DFT results

Q: What does r²SCAN+rVV10 with HSE06 band edges give for NbAu2 (10-10) on top of InSb (111)B, fit 3 (remark: this method failed a lab check: a barrier's change between two metals on one substrate)?
A: The φBn is -0.233 eV and the φBp is 0.321 eV.

Q: What does r²SCAN+rVV10 with HSE06 band edges give for a film of Zn (0001) on SrMoO4 (001)?
A: The φBn is 0.910 eV.

Task: estimate the r²SCAN+rVV10 with HSE06 band edges result for Nb (110) on top of orthorhombic BaTiO3 (010) (remark: this method failed a lab check: a barrier's change between two metals on one substrate).
Answer: φBn 0.157 eV and φBp 3.36 eV

Q: What does r²SCAN with HSE06 band edges give for WSi2 on top of Si (110), with segregated Te (remark: this method failed a lab check: a barrier's change on adding atoms)?
A: The φBn is 0.144 eV and the φBp is 0.975 eV.

Task: estimate the r²SCAN+rVV10 with HSE06 band edges result for CuMnAs (001) on top of TiP2S6 (100) (remark: this method failed a lab check: a barrier's change between two metals on one substrate).
Answer: φBn 0.657 eV and φBp 1.67 eV

Q: What does r²SCAN+rVV10 with HSE06 band edges give for Ti2AlC (0001) on top of Cs2PtCl6 (111) (remark: this method failed a lab check: a barrier's change between two metals on one substrate)?
A: The φBn is 0.972 eV and the φBp is 2.18 eV.

Task: estimate the r²SCAN+rVV10 with HSE06 band edges result for Fm-3m Ir(110) on Pa-3 RuTe2(110) (remark: this method failed a lab check: a barrier's change between two metals on one substrate).
Answer: φBn -0.181 eV and φBp 0.882 eV

Q: What does r²SCAN+rVV10 with HSE06 band edges give for Ti2O (0001) on top of YOF (0001) (remark: this method failed a lab check: a barrier's change between two metals on one substrate)?
A: The φBn is 1.61 eV and the φBp is 5.05 eV.

Q: What does r²SCAN with HSE06 band edges give for Sb on top of ZnTe (110) (remark: this method failed a lab check: a barrier's change between two contacts on one III–V crystal; this method failed a lab check: a barrier's change between two nitrides or other such compounds on Si or Ge)?
A: The φBn is 1.22 eV and the φBp is 0.736 eV.

Q: What does r²SCAN+rVV10 with HSE06 band edges give for a film of Ru (0001) on MgCO3 (10−14)?
A: The φBn is 2.82 eV.

Q: What does r²SCAN+rVV10 with HSE06 band edges give for P-6m2 NbN(10-10) on Ia-3 In2O3(110) (remark: this method failed a lab check: a barrier's change between two metals on one substrate)?
A: The φBn is -0.339 eV and the φBp is 2.94 eV.

Q: What does r²SCAN+rVV10 with HSE06 band edges give for Cu (110) on top of YNbO4 (010) (remark: this method failed a lab check: a barrier's change between two metals on one substrate)?
A: The φBn is 0.438 eV and the φBp is 4.75 eV.

Task: estimate the r²SCAN+rVV10 with HSE06 band edges result for 1L-SnSe supported on Au (111) (remark: this method failed a lab check: a barrier's change between two contacts, against spectra).
Answer: φBn 1.06 eV and φBp 0.482 eV

Task: estimate the r²SCAN+rVV10 with HSE06 band edges result for a film of Pd (111) on La2SiO5 (−101).
Answer: φBn 3.44 eV

Q: What does r²SCAN with HSE06 band edges give for TaC on top of InAlAs2 (001) (remark: this method failed a lab check: a barrier's change between two contacts on one III–V crystal; this method failed a lab check: a barrier's change between two nitrides or other such compounds on Si or Ge)?
A: The φBn is 0.612 eV and the φBp is 0.748 eV.

Task: estimate the r²SCAN+rVV10 with HSE06 band edges result for I41md TaAs(103) on Fm-3m CaF2(111) (remark: this method failed a lab check: a barrier's change between two metals on one substrate).
Answer: φBn 3.32 eV and φBp 6.18 eV

Task: estimate the r²SCAN+rVV10 with HSE06 band edges result for Ru (0001) on top of NaYS2 (0001) (remark: this method failed a lab check: a barrier's change between two metals on one substrate).
Answer: φBn 2.68 eV and φBp 0.503 eV

Q: What does r²SCAN+rVV10 with HSE06 band edges give for Re (0001) on top of KNdTe2 (0001) (remark: this method failed a lab check: a barrier's change between two metals on one substrate; 4f levels left out)?
A: The φBn is 1.77 eV and the φBp is -0.185 eV.

Task: estimate the r²SCAN+rVV10 with HSE06 band edges result for Ni3Se2 (10-11) on top of CoO (100) (remark: this method failed a lab check: a barrier's change between two metals on one substrate).
Answer: φBn 2.07 eV and φBp 1.55 eV

Task: estimate the r²SCAN+rVV10 with HSE06 band edges result for Ag3Sn (001) on top of AgAlTe2 (110) (remark: this method failed a lab check: a barrier's change between two metals on one substrate).
Answer: φBn 1.15 eV and φBp 0.808 eV

Q: What does r²SCAN+rVV10 with HSE06 band edges give for TiC (100) on top of Ga2AsP (100) [zincblende (110)] (remark: this method failed a lab check: a barrier's change between two metals on one substrate)?
A: The φBn is 0.453 eV and the φBp is 1.31 eV.

Task: estimate the r²SCAN+rVV10 with HSE06 band edges result for P6/mmm TiB2(0001) on P212121 GeF2(101) (remark: this method failed a lab check: a barrier's change between two metals on one substrate).
Answer: φBn 3.08 eV and φBp 2.06 eV

Task: estimate the r²SCAN+rVV10 with HSE06 band edges result for monolayer MoSi2N4 on Co(10-10) (remark: this method failed a lab check: a barrier's change between two contacts, against spectra).
Answer: φBn 0.0532 eV and φBp 2.32 eV

Q: What does r²SCAN with HSE06 band edges give for HfGe2 on GaAs(110) (remark: this method failed a lab check: a barrier's change between two contacts on one III–V crystal; this method failed a lab check: a barrier's change between two nitrides or other such compounds on Si or Ge)?
A: The φBn is 0.534 eV and the φBp is 0.691 eV.

Task: estimate the r²SCAN+rVV10 with HSE06 band edges result for VTc (110) on top of ScTaO4 (010), fit 3 (remark: this method failed a lab check: a barrier's change between two metals on one substrate).
Answer: φBn 1.42 eV and φBp 4.37 eV

Task: estimate the r²SCAN+rVV10 with HSE06 band edges result for Pt (111) on top of Ag3AsS4 (010) (remark: this method failed a lab check: a barrier's change between two metals on one substrate).
Answer: φBn 0.512 eV and φBp 1.08 eV

Task: estimate the r²SCAN+rVV10 with HSE06 band edges result for CoGa (111) on top of AlAs (111)A, fit 2 (remark: this method failed a lab check: a barrier's change between two metals on one substrate).
Answer: φBn 0.899 eV and φBp 1.08 eV

Q: What does r²SCAN+rVV10 with HSE06 band edges give for 1L-HfS2 supported on ZrC (100) (remark: this method failed a lab check: a barrier's change between two contacts, against spectra)?
A: The φBn is 0.235 eV and the φBp is 1.82 eV.

Q: What does r²SCAN+rVV10 with HSE06 band edges give for cubic NbN (100) on top of LaAsTe (001) (remark: this method failed a lab check: a barrier's change between two metals on one substrate)?
A: The φBn is 0.101 eV and the φBp is 0.354 eV.

Task: estimate the r²SCAN+rVV10 with HSE06 band edges result for Al (100) on top of Ge3N4 (10-10) (remark: this method failed a lab check: a barrier's change between two metals on one substrate).
Answer: φBn 1.45 eV and φBp 2.37 eV

Q: What does r²SCAN+rVV10 with HSE06 band edges give for I4/mcm Hf2Ge(211) on Fm-3m RbF(100) (remark: this method failed a lab check: a barrier's change between two metals on one substrate)?
A: The φBn is 0.800 eV and the φBp is 6.94 eV.

Q: What does r²SCAN with hybrid band edges give for a-AlLaO3/4H-SiC (remark: a learned potential made the glass; this method failed a lab check: barrier for electrons)?
A: The barrier height for electrons going from 4H-SiC to AlLaO3 is 0.792 eV.